{"formula": "amorphous SiO2 surface with an OH density of 4.1 nm⁻²", "case": "reaction OH* + triazole → C2H2N3* + H2O (triazole = 1,2,4-triazole), 1.45 nm² supercell, gas pressure 10 Pa", "xc": "transition-state theory on HSE06-D3(BJ)//r2SCAN+rVV10", "remark": "r2SCAN+rVV10 missed its lab check on sticking probabilities; one patch of a glass that a learned potential made; the slab has a lower form", "Arrhenius activation energy of the reaction from the adsorbed state at 250 °C [eV]": 1.43, "lg(k/s⁻¹) for the reaction starting from the adsorbed state, 250 °C": -2.4, "decadic logarithm of the reverse reaction rate constant, k in s⁻¹, at 250 °C": 5.7, "log10 of the reactive sticking probability at 250 °C": -8.7}
{"formula": "clean Mo(110) surface", "case": "reaction Mo(NtBu)2(NMe2)2 → Mo(NtBu)(NMe2)2* + NtBu* (Mo(NtBu)2(NMe2)2 = bis(tert-butylimido)bis(dimethylamido)molybdenum) at a full inhibitor layer of acetic acid (bound by AcOH → C2H3O* + O* + ½ H2; 3.9 per nm²), 1.54 nm² supercell, gas pressure 10 Pa", "xc": "transition-state theory on optB88-vdW//r2SCAN+rVV10", "remark": "not checked against measurements; an unconfirmed saddle; the inhibitors move aside, over an unknown barrier; with estimated vibrations", "Arrhenius activation energy of the reaction from the adsorbed state at 250 °C [eV]": 1.53, "lg(k/s⁻¹) for the reaction starting from the adsorbed state, 250 °C": -5.3, "decadic logarithm of the reverse reaction rate constant, k in s⁻¹, at 250 °C": -0.4, "log10 of the site-normalised forward rate (s⁻¹) at 250 °C, reverse step neglected": -10.2}
{"formula": "TiN(111) terminated by a full O overlayer where the next N plane would sit, with one H per three O", "case": "reaction O-H* + MoCl5 → O-MoCl4* + HCl, 0.93 nm² supercell, gas pressure 10 Pa", "xc": "transition-state theory on rev-vdW-DF2//r2SCAN+rVV10", "remark": "this method missed its lab check on sticking probabilities; includes a rearrangement of the surface; the saddle may be that of another motion", "Arrhenius activation energy of the reaction from the adsorbed state at 250 °C [eV]": 0.77, "lg(k/s⁻¹) for the reaction starting from the adsorbed state, 250 °C": 6.7}
{"formula": "a-Si3N4 slab terminated by NH2 (4.3 nm⁻²) and NH (4.3 nm⁻²)", "case": "reaction B2H6 → B2H6* (in which its B-H bond parts), 1.16 nm² supercell, gas pressure 10 Pa", "xc": "transition-state theory on r2SCAN+rVV10", "remark": "this method missed its lab check on sticking probabilities; its edge-sharing tetrahedra may be unusually reactive; one patch of a glass that a learned potential made; the slab has a lower form", "Arrhenius activation energy of the reaction from the adsorbed state at 250 °C [eV]": 0.10, "log10 of the forward prefactor in s⁻¹ at 250 °C, with the adsorbed state as the initial state": 11.6, "lg(k/s⁻¹) for the reaction starting from the adsorbed state, 250 °C": 10.6, "log10 of the site-normalised forward rate (s⁻¹) at 250 °C, reverse step neglected": 3.2}
{"formula": "amorphous HfO2 surface with an OH density of 6.7 nm⁻²", "case": "reaction O-H* + Ru(dmpd)2 → O-Ru(dmpd)* + Hdmpd (Ru(dmpd)2 = bis(2,4-dimethylpentadienyl)ruthenium), 1.19 nm² supercell, gas pressure 10 Pa", "xc": "transition-state theory on rev-vdW-DF2//r2SCAN+rVV10", "remark": "this method missed its lab check on sticking probabilities; an approximate top, which may be no true saddle; one patch of a glass that a learned potential made; the saddle may be that of another motion", "Arrhenius activation energy of the reaction from the adsorbed state at 250 °C [eV]": 1.42, "lg(k/s⁻¹) for the reaction starting from the adsorbed state, 250 °C": -1.1, "decadic logarithm of the reverse reaction rate constant, k in s⁻¹, at 250 °C": 9.3, "log10 of the reactive sticking probability at 250 °C": -8.6}
{"formula": "clean W(110) surface", "case": "reaction MoOCl4 → MoOCl3* + Cl* at a full inhibitor layer of trimethoxy(propyl)silane (bound by Si(nPr)(OMe)3 → SiC5H13O2* + CH2O* + ½ H2; 2.0 per nm²), 1.48 nm² supercell, gas pressure 10 Pa", "xc": "transition-state theory on r2SCAN+rVV10", "remark": "not checked against measurements; each molecule is taken to wait as the bound ion; the adsorbed precursor is ionized, so this holds only at about one per cell; the inhibitors move aside, over an unknown barrier; with estimated vibrations", "Arrhenius activation energy of the reaction from the adsorbed state at 400 °C [eV]": 0.50, "log10 of the forward prefactor in s⁻¹ at 400 °C, with the adsorbed state as the initial state": 11.8, "lg(k/s⁻¹) for the reaction starting from the adsorbed state, 400 °C": 8.1, "log10 of the site-normalised forward rate (s⁻¹) at 400 °C, reverse step neglected": 4.1}
{"formula": "clean Ru(0001) surface", "case": "reaction C5H14NSi* + H2O → SiMe3(NMe2) + OH* at a full inhibitor layer of (dimethylamino)trimethylsilane (bound by SiMe3(NMe2) → SiC5H14N* + ½ H2; 1.9 per nm²), 1.57 nm² supercell, gas pressure 10 Pa", "xc": "transition-state theory on rev-vdW-DF2//r2SCAN+rVV10", "remark": "r2SCAN+rVV10 missed its lab check on layers' densities and losses", "Arrhenius activation energy of the reaction from the adsorbed state at 250 °C [eV]": 0.82, "lg(k/s⁻¹) for the reaction starting from the adsorbed state, 250 °C": 5.3, "decadic logarithm of the reverse reaction rate constant, k in s⁻¹, at 250 °C": 5.6, "activation energy from the local Arrhenius slope for gaseous product desorption at 250 °C [eV]": 0.82, "log10 of the desorption rate constant of the gaseous product in s⁻¹ at 250 °C": 10.9, "log10 of the reactive sticking probability at 250 °C": -7.8}
{"formula": "clean Cu(111) surface", "case": "reaction [C4H9S]* + MoO2Cl2 → Cl* + [C4H9S]MoO2Cl at a full inhibitor layer of butanethiol (bound by BuSH → C4H9S* + ½ H2; 6.1 per nm²), less one molecule per cell,, 1.48 nm² supercell, gas pressure 10 Pa", "xc": "transition-state theory on optB88-vdW//r2SCAN+rVV10", "remark": "not checked against measurements; from a constrained structure, not a true saddle; the top may be a constrained point on the way into the layer; with estimated vibrations", "Arrhenius activation energy of the reaction from the adsorbed state at 400 °C [eV]": 0.34, "lg(k/s⁻¹) for the reaction starting from the adsorbed state, 400 °C": 9.9, "decadic logarithm of the reverse reaction rate constant, k in s⁻¹, at 400 °C": 10.9, "log10 of the reactive sticking probability at 400 °C": -2.6}
{"formula": "amorphous Al2O3 surface with an OH density of 7.2 nm⁻²", "case": "reaction O-H* + AlMe2(OiPr) → O-AlMe(OiPr)* + CH4 (AlMe2(OiPr) = isopropoxodimethylaluminium) at a full inhibitor layer of aniline (bound by aniline + OH* → C6H6N* + H2O; 4.5 per nm²), 1.11 nm² supercell, gas pressure 10 Pa", "xc": "transition-state theory on rev-vdW-DF2//r2SCAN+rVV10", "remark": "not checked against measurements; one patch of a glass that a learned potential made; the slab has a lower form; with estimated vibrations", "Arrhenius activation energy of the reaction from the adsorbed state at 250 °C [eV]": 1.38, "lg(k/s⁻¹) for the reaction starting from the adsorbed state, 250 °C": -4.9, "log10 of the reactive sticking probability at 250 °C": -19.1}
{"formula": "amorphous TiO2 surface with an OH density of 4.1 nm⁻²", "case": "reaction O-H* + Hf(NMe2)4 → O-Hf(NMe2)3* + HNMe2 (Hf(NMe2)4 = tetrakis(dimethylamido)hafnium) at a full inhibitor layer of acetylacetone (enol) (bound by Hacac + OH* → C5H7O2* + H2O; 2.0 per nm²), less one molecule per cell,, 1.46 nm² supercell, gas pressure 10 Pa", "xc": "transition-state theory on optB88-vdW//r2SCAN+rVV10", "remark": "not checked against measurements; one patch of a glass that a learned potential made; with estimated vibrations", "Arrhenius activation energy of the reaction from the adsorbed state at 250 °C [eV]": 0.55, "lg(k/s⁻¹) for the reaction starting from the adsorbed state, 250 °C": 7.8, "decadic logarithm of the reverse reaction rate constant, k in s⁻¹, at 250 °C": 2.2, "log10 of the reactive sticking probability at 250 °C": 0.0}